Within PBEsol + harmonic transition-state theory on rescaled r2SCAN geometries and vibrations, diffusion of interstitial O in Mo2C (space group Pbcn, #60) (in the fastest direction, along [001], under 1 bar of O2, as if the solution stayed dilute and no compound formed) (remark: not checked against measurements; the lowest interstitial has a host atom off its site, which may take a high barrier to reach; in the undisturbed crystal it would dissolve less, bind to vacancies more strongly and perhaps move faster; reaching this path from the most stable site may cost more; beyond the dilute limit, so only a formal value) is found to have a log₁₀[Φ/(atoms m⁻¹ s⁻¹)] at 100 °C of 10.3. Within DFT-HSE06, interstitial O near the SiO2/Si0.75Ge0.25(110) interface, with Si0.75Ge0.25 strained to match Si (3.3 Å into the amorphous SiO2 from interface 1, bonded to 2 Si at charge 0, bonded to 2 Si at charge -2) (remark: one site in one model; its rebonding leaves an atom further out short of a bond) is found to have a total spin moment in charge state -2 of 0.00 μB, a nearest-neighbour distance of the O atom (O–Si), q = -2 of 1.623 Å and an IAO-based partial atomic charge on O at total charge -2 of -0.91 e. thermal ALD of Ru on Ru(10-15) from Ru(cymene)(chd), then O2, then H2 (doses: 10 Pa for 2 s then 100 Pa for 10 s then 100 Pa for 10 s, with 5 s purges, chd: 1,3-cyclohexadiene, cymene: p-cymene) was studied in a mean-field microkinetic model on rev-vdW-DF2 (worse than guessing on published processes) (remark: this model missed its lab check; every site acts as a step edge in the model; the precursor already loosens a ligand as it lands; the model has no sink for the precursor's carbon, so any that stays limits growth; the precursor may go on decomposing, so the real window may end far lower; the film may be impure; by-products leave only because the model's crowding weakens their binding; the window has gaps), where its lower bound of the atomic layer deposition temperature window, scanned over 50–400 °C equals 150 °C. Within PBEsol ΔSCF on r2SCAN+rVV10 geometries, a C atom (bonded to 2 H, O and C; one of 5 alike) of intact adsorbed Nb(OEt)5 on (101) face of alpha-cristobalite SiO2 carrying 4.9 hydroxyls per square nanometre as single silanols (coverage 0.61 per nm²) (remark: not checked against measurements) is found to have a core-level C 1s binding-energy shift (relative to C bonded to 2 H, O and C in gaseous Nb(OEt)5) of -0.18 eV. Within LAK on r2SCAN geometries, an O atom (bonded to 2 In and 2 Zn; 2.61 Å from the defect) at interstitial H (charge -1; as H on metal; nearest metals Zn at 1.6 Å, In at 2.2 Å, Zn at 2.4 Å, In at 3.1 Å and Zn at 3.1 Å) in amorphous indium-zinc oxide (1:2 In:Zn) (remark: such values missed their lab check; a learned potential made the glass; usually not the lowest form at this charge) is found to have a ¹⁷O quadrupolar coupling constant C_Q of -2.91 MHz. OH⁻-induced splitting of SiF3-N(CH3)SiH3 (SiCN model cluster) at its Si–N bond under aqueous conditions (3 further explicit waters, etchant at 1 mol/L, associative path) was studied in ωB97M-V/SMD//B3LYP-D4 (remark: this method missed its lab check), where its reactant-complex free energy at 25 °C, referenced to the free reactants equals 33.0 kJ mol⁻¹, its Gibbs free energy difference ΔG at 25 °C of transition state 1 (Si-O formation accompanied by H transfer) with respect to the sum of the isolated reactants equals 36.5 kJ mol⁻¹, its Gibbs free energy at 25 °C of adduct intermediate Int1 referenced to the infinitely separated reactants equals -68.5 kJ mol⁻¹, its Gibbs free energy of the second transition state (H transfer) relative to the separated reactants at 25 °C equals -19.5 kJ mol⁻¹, its ΔG(IM2) relative to isolated reactants (adduct, T = 25 °C) equals -25.9 kJ mol⁻¹ and its relative Gibbs energy of intermediate 3 (adduct, 25 °C, separated reactants = 0) equals -43.2 kJ mol⁻¹. Ti(NMe2)4 adsorbed on bare In0.5Ga0.5As(110) (coverage 0.51 per nm², intact) was studied in r2SCAN+rVV10 (remark: this method missed its lab check; the alloy is an ordered stand-in), where its electronic adsorption energy ΔE_ads, exothermic negative equals -1.55 eV. the reaction H2O* → OH* + H* on Ir(211) precovered with 14.6 F per nm² (1.09 nm² cell) was studied in RPBE//rev-vdW-DF2 (remark: the layer rearranges into a lower form than its reference; the layer rearranges into a higher form than its reference, and a lower one may exist; the layer has a lower arrangement that the search missed; the barrier may be too high, as the path starts above the reactants' lowest state), where its Ea of the reverse step, with the products adsorbed apart as the reference equals 0.79 eV. Within r2SCAN on r2SCAN+rVV10 geometries, the reaction Si-O + H2 → Si-H + H-O of one molecule with one Si-O bond in Al2SiO5 (amorphous) (at one 1.61 Å bond picked as typical, with the attacked Si bonded to 4 O, and the leaving O to 2 Si at an angle of 144° to the bond) (remark: barely checked against measurements; a learned potential made the glass; other bonds change too; probably about 0.2 eV too low, to judge by coupled cluster on molecules; the search is unsure in glasses with a metal) is found to have a TS energy (relative to the isolated molecule and bare glass) of 2.77 eV and an activation energy relative to the molecule's lowest-energy state next to the bond of 2.81 eV. Within optB88-vdW//rev-vdW-DF2, NH3 adsorbed on Rh(111) precovered with 1.9 (MeCp) per nm² (1.57 nm² cell) (remark: the same calculation in rev-vdW-DF2 missed its lab check on clean surfaces) is found to have an adsorbate binding energy (negative = attractive) of -0.88 eV. the gas-phase protolysis MoHCp(CO)3 + N2H4 → Mo(NH2NH)Cp(CO)3 + H2 was studied in ωB97M-V//ωB97X-D3(BJ) (remark: this method missed its lab check on activation energies; part of the path wasn't followed, so the barrier may be higher), where its activation enthalpy ΔH‡ at 298 K for the singlet pathway from isolated reactants equals 244.2 kJ mol⁻¹. Within transition-state theory with Eckart tunneling on ωB97M-V//ωB97X-D3(BJ), the gas-phase ligand exchange NbH3Cp2 + AlCl3 → NbH3CpCl + AlCpCl2 (remark: not checked against measurements; the pair may be trapped as a complex) is found to have a log10 k at 100 °C (high-pressure limit, k in cm³ molecule⁻¹ s⁻¹) of -26.2, a log10 k at 200 °C (high-pressure limit, k in cm³ molecule⁻¹ s⁻¹) of -23.6, a log10 k at 300 °C (high-pressure limit, k in cm³ molecule⁻¹ s⁻¹) of -22.1 and a log10 k at 400 °C (high-pressure limit, k in cm³ molecule⁻¹ s⁻¹) of -21.0. Fe replacing Y in cubic Y2O3 (space group Ia-3, #206) (on the 8a site with 6 O neighbours at a mean 2.28 Å) was studied in DD-RSH-CAM (remark: a charge may not be stable; the carriers may be the host's own; a further charge may be stable; this method missed its lab check), where its lower limit of the stable charge states equals -2 e. an added Bi atom in a-Ni50Ta50 (relaxed from the largest voids, mean over sites) was studied in DFT-r2SCAN (remark: a learned potential made the glass), where its Bader charge of Bi at rest equals -0.45 e, its atoms-in-molecules (AIM) volume of Bi at its stable site equals 21.5 Å³, its magnetic moment of Bi at rest (not at a saddle point) equals 0 μB and its relaxed NN distance around Bi equals 2.54 Å. The Ni interstitial in CuAu-ordered Ga0.5Al0.5As (an ordered alloy) was studied in r2SCAN with HSE06 band edges (remark: a lower state may be missing; such peaks were too low in GaN), where its photoluminescence peak energy for radiative recombination of a conduction-band electron with the defect in charge state +1 equals 1.28 eV. A pair made of Ge replacing Si and Ge replacing Si in beta-Si3N4 (charge -2) was studied in DFT-r2SCAN (remark: such values missed their lab check), where its N 1s XPS binding energy shift from the pristine host (initial-state approximation, one atom 1.0 Å away from the defect center) equals -1.49 eV, its N 1s XPS binding energy shift from the pristine host (initial-state approximation, one atom 2.0 Å away from the defect center) equals -1.73 eV, its initial-state N 1s core-level shift (CLS, binding-energy scale) from the perfect lattice for one atom in the shell 2.6 Å from the defect center, ranked 3rd of the shell's 3 site classes by decreasing value equals -3.33 eV, its initial-state N 1s core-level binding energy shift relative to the pristine crystal for an atom 2.6 Å from the defect center (2nd highest value among 3 inequivalent site types at that distance) equals -1.79 eV, its initial-state N 1s ΔBE referenced to the defect-free host (1 atom, distance to defect center 2.6 Å, algebraic maximum over 3 nonequivalent sites at that distance) equals -0.88 eV and its initial-state Si 2p BE shift vs. pristine bulk (one atom at 2.6 Å from the defect center, lower-valued of 2 distinct environments there) equals -1.28 eV.